Calculations on a (111)-oriented surface of ScCu4Al (F-43m) with RPBE yield a C adsorption energy (RPBE) of 2.66 eV.

Calculations on a (0001)-oriented surface of TiPtGa (P63/mmc) with RPBE yield a C adsorption energy (RPBE) of 2.52 eV.

With RPBE, we obtain for a (10-11)-oriented surface of Mg2IrCu3 (R-3m) a C adsorption energy (RPBE) of 2.56 eV.

With RPBE, we obtain for the (02-21) surface of NiPt3Al6 (P-3m1) a C adsorption energy (RPBE) of 3.09 eV, an O adsorption energy (RPBE) of -0.53 eV and a difference in energy of adsorption (C minus O) at the GGA-RPBE level of 3.62 eV.

Calculations on a (101)-oriented surface of NP-LaPtSn with RPBE yield a C adsorption energy (RPBE) of 3.05 eV, a RPBE Ead(CH3) of 0.83 eV and a ΔE(*C) − ΔE(*CH3) (GGA-RPBE) of 2.22 eV.

Calculations on a (001)-oriented surface of Ta14Ni35Pd6Cu (Pm) with RPBE yield a C adsorption energy (RPBE) of 3.26 eV, an O adsorption energy (RPBE) of -0.87 eV and a difference in energy of adsorption (C minus O) at the GGA-RPBE level of 4.13 eV.

Calculations on a (10-10)-oriented surface of MgNi3B2 (P6222) with RPBE yield a C adsorption energy (RPBE) of 1.82 eV.

Calculations on a (001)-oriented surface of BaHfN2 (P4/nmm) with RPBE yield a C adsorption energy (RPBE) of 2.77 eV.